Q: What does r2SCAN give for SrPd (space group Cmcm)?
A: The ω$_p$ (E ∥ a) is 1.8 eV, the b-axis plasma energy is 1.9 eV and the ω$_p$ (E ∥ c) is 2.1 eV.

Q: What does r2SCAN give for CaGa$_2$Al$_2$ (space group I4/mmm)?
A: The ω$_p$ is 4.7 eV, the v$_F$,rms is 0.73 ×10⁶ m/s, the logarithmic average phonon frequency ω$_{log}$ is 15 meV, the Allen–Dynes root-mean-square phonon frequency ω$_2$ is 21 meV, the electron-phonon coupling constant λ times mean square phonon energy is 220 meV² and the λ-weighted median phonon energy is 15 meV.

Q: What does r2SCAN give for Ba$_3$Nb$_4$O$_{12}$ (space group Im$\bar{3}$m)?
A: The ω$_p$ is 3.6 eV, the v$_F$,rms is 0.59 ×10⁶ m/s, the logarithmic average phonon frequency ω$_{log}$ is 39 meV, the Allen–Dynes root-mean-square phonon frequency ω$_2$ is 47 meV, the electron-phonon coupling constant λ times mean square phonon energy is 490 meV² and the λ-weighted median phonon energy is 43 meV.

Task: estimate the PBEsol + SOC result for Zr$_5$GeSb$_3$ (space group P6$_3$/mcm).
Answer: ω$_p$ (E ∥ a) 2.3 eV and ω$_p$ (E ∥ c) 3.0 eV

Task: estimate the PBEsol + SOC result for YPt$_2$B$_2$C (space group I4/mmm).
Answer: ω$_p$ 4.8 eV, v$_F$,rms 0.49 ×10⁶ m/s, logarithmic average phonon frequency ω$_{log}$ 18 meV, Allen–Dynes root-mean-square phonon frequency ω$_2$ 36 meV, electron-phonon coupling constant λ times mean square phonon energy 1600 meV² and λ-weighted median phonon energy 13 meV

Task: estimate the r2SCAN result for Er$_2$CdGe$_2$ (space group P4/mbm).
Answer: ω$_p$ 3.1 eV, v$_F$,rms 0.54 ×10⁶ m/s, logarithmic average phonon frequency ω$_{log}$ 12 meV, Allen–Dynes root-mean-square phonon frequency ω$_2$ 15 meV, electron-phonon coupling constant λ times mean square phonon energy 65 meV² and λ-weighted median phonon energy 13 meV

Q: What does PBEsol + SOC give for Hf (space group P6$_3$/mmc)?
A: The ω$_p$ is 4.7 eV, the v$_F$,rms is 0.37 ×10⁶ m/s, the logarithmic average phonon frequency ω$_{log}$ is 10 meV, the Allen–Dynes root-mean-square phonon frequency ω$_2$ is 11 meV, the electron-phonon coupling constant λ times mean square phonon energy is 110 meV² and the λ-weighted median phonon energy is 11 meV.

Task: estimate the PBEsol + SOC result for YIr$_3$B$_2$ (space group P6/mmm).
Answer: ω$_p$ 4.1 eV, v$_F$,rms 0.51 ×10⁶ m/s, N(E$_F$) for both spins 0.32 per eV per atom, electron-phonon coupling strength 0.83, transport e-ph coupling strength (λ$_{tr}$) 0.91 and phonon energy ħω where cumulative λ$_{tr}$(ω) reaches λ$_{tr}$/2 7.7 meV

Q: What does r2SCAN give for CaCu$_4$Al (space group Cmmm)?
A: The ω$_p$ (E ∥ a) is 5.6 eV, the b-axis plasma energy is 7.1 eV and the ω$_p$ (E ∥ c) is 7.7 eV.

Q: What does r2SCAN give for HfCuGe$_2$ (space group P4/nmm)?
A: The ω$_p$ is 4.9 eV, the v$_F$,rms is 0.63 ×10⁶ m/s, the N(E$_F$) for both spins is 0.37 per eV per atom, the electron-phonon coupling strength is 0.44, the transport e-ph coupling strength (λ$_{tr}$) is 0.45 and the phonon energy ħω where cumulative λ$_{tr}$(ω) reaches λ$_{tr}$/2 is 17 meV.

Task: estimate the PBEsol + SOC result for Hf$_3$AlN (space group Cmcm).
Answer: ω$_p$ 3.8 eV, v$_F$,rms 0.43 ×10⁶ m/s, N(E$_F$) for both spins 0.50 per eV per atom, electron-phonon coupling strength 0.35, transport e-ph coupling strength (λ$_{tr}$) 0.38 and phonon energy ħω where cumulative λ$_{tr}$(ω) reaches λ$_{tr}$/2 15 meV

Q: What does r2SCAN give for Ir$_2$HfAl (space group I4/mmm)?
A: The ω$_p$ is 5.3 eV, the v$_F$,rms is 0.97 ×10⁶ m/s, the logarithmic average phonon frequency ω$_{log}$ is 11 meV, the Allen–Dynes root-mean-square phonon frequency ω$_2$ is 16 meV, the electron-phonon coupling constant λ times mean square phonon energy is 64 meV² and the λ-weighted median phonon energy is 9.5 meV.

Q: What does r2SCAN give for Sc$_5$SiS$_4$ (space group I4/m)?
A: The ω$_p$ is 4.8 eV, the v$_F$,rms is 0.62 ×10⁶ m/s, the N(E$_F$) for both spins is 0.41 per eV per atom, the electron-phonon coupling strength is 0.36, the transport e-ph coupling strength (λ$_{tr}$) is 0.46 and the phonon energy ħω where cumulative λ$_{tr}$(ω) reaches λ$_{tr}$/2 is 22 meV.

Task: estimate the r2SCAN result for SrCu$_2$Sn$_2$ (space group C2/m).
Answer: ω$_p$ 4.9 eV, v$_F$,rms 0.75 ×10⁶ m/s, N(E$_F$) for both spins 0.37 per eV per atom, electron-phonon coupling strength 0.40, transport e-ph coupling strength (λ$_{tr}$) 0.40 and phonon energy ħω where cumulative λ$_{tr}$(ω) reaches λ$_{tr}$/2 10 meV

Experiment gives TaSi2 (P6222) a plasma energy of 2.7 eV (optical) and a plasma energy of 3.45 eV (optical).
Q: What does PBEsol + SOC give for TaSi2 (space group I4/mmm)?
A: The ω$_p$ (E ∥ a) is 6.0 eV and the ω$_p$ (E ∥ c) is 4.8 eV.

Task: estimate the PBEsol + SOC result for Pt3Sn4 (space group R-3m).
Answer: ω$_p$ 5.7 eV, v$_F$,rms 0.86 ×10⁶ m/s, N(E$_F$) for both spins 0.35 per eV per atom, electron-phonon coupling strength 0.47, transport e-ph coupling strength (λ$_{tr}$) 0.44 and phonon energy ħω where cumulative λ$_{tr}$(ω) reaches λ$_{tr}$/2 7.8 meV